DFT results

Q: What does r²SCAN+rVV10 give for CsTlZn2Cl8 [R-3]?
A: The ab-plane effective electron mass is 1.1 m_e and the electron effective mass along [001] is 2.6 m_e.

Task: estimate the r2SCAN result for Am(BH4)2 [Fdd2, #43].
Answer: electron effective mass along [001] 0.41 m_e, conduction-band effective mass along a 0.50 m_e and electron effective mass along [010] 0.91 m_e

Task: estimate the r2SCAN result for CsH5P2O6 [C2/c].
Answer: electron effective mass along [010] 0.90 m_e, effective mass of conduction electrons along a direction inclined 9° to the reciprocal lattice vector a* 0.92 m_e and me* (9° from [001]) 2.5 m_e

Task: estimate the r²SCAN+U result for Tl2InMoF6 [Pmmn, #59].
Answer: conduction-band effective mass along a 0.56 m_e, electron effective mass along [010] 0.67 m_e and electron effective mass along [001] 1.4 m_e

Q: What does r²SCAN+rVV10 give for LiPbGdSe3 [C2/m]?
A: The electron effective mass along [010] is 0.27 m_e, the electron effective mass me* at 11° from a is 0.47 m_e and the me* at 11° from the ab-plane normal is 0.70 m_e.

Q: What does r²SCAN+rVV10 give for PrTbH2Cl4 [P-6m2, #187]?
A: The ab-plane effective electron mass is 2.1 m_e.

Q: What does r²SCAN+U+rVV10 give for K3CrBr6 [P2_1/c, #14]?
A: The electron effective mass along [010] is 4.6 m_e, the electron effective mass me* at 5° from a is 6.9 m_e and the me* at 5° from the ab-plane normal is 12 m_e.

Q: What does r²SCAN+rVV10 give for FeIn2Te3Se [P1, #1]?
A: The me* (9° from [001]) is 1.0 m_e, the electron effective mass me* at 17° from a is 1.5 m_e and the electron effective mass at 6° from the normal to the ac plane is 8.2 m_e.